According to r²SCAN+rVV10, ZnGeSb2 (P-42c) has a crystal density of 5.64 g/cm^3, an E$_{coh}$ of 2.85 eV/atom and an electronic DOS g(E$_{F}$) of 0.046 per eV per atom.
At the Boltzmann equation in PET-MAD, on a structure that the potential relaxed and DFT didn't, with Li's mass set to 23 level, CuLiO$_{2}$ (C2/m, No. 12) (temperature: 300, mass of: Li, mass: 23.0) shows a direction-averaged lattice thermal conductivity κ$_{lat}$ at 300 K from the phonon BTE with a machine learning potential and one element's atomic mass altered of 9.94 W m⁻¹ K⁻¹, a κ$_{L}$ along the highest-κ$_{L}$ direction with one element's mass modified (BTE, MLIP, 300 K) of 21.16 W m⁻¹ K⁻¹, a smallest principal value of the MLIP-based BTE lattice thermal conductivity tensor at 300 K with the mass of one element artificially altered of 3.28 W m⁻¹ K⁻¹, a κ$_{L}$,max/κ$_{L}$,min at 300 K with the mass of one element altered (MLIP, BTE) of 6.46, a directionally averaged lattice thermal conductivity of the isotopically pure crystal at 300 K from the Boltzmann transport equation using a machine-learned interatomic potential, with a modified mass for one element of 10.16 W m⁻¹ K⁻¹ and an average fractional linewidth Γ/ω at T = 300 K from the ML-potential phonon BTE with a fictitious mass for one atomic species of 3.52 %.
According to GGA-PBEsol, Bi$_{2}$Mn$_{2}$K (I4/mmm, No. 139) has a phonon-limited electrical resistivity at 300 K in the lowest-resistivity direction of 192.18 uOhm cm, a magnitude of the average transport spin polarization (electron–phonon scattering only) of 0.00 % and a largest phonon-limited transport spin polarisation along any direction of 0.00 %.
At the r²SCAN level, Mg3InAsSe3 (R3m) shows a ΔH$_{f}$ of -1.2 eV/atom.